DFT results

## NiPSe3 (C2/m)
r2SCAN+rVV10 results
remark: not the ground state
mean atomic volume: 21.6 Å3/atom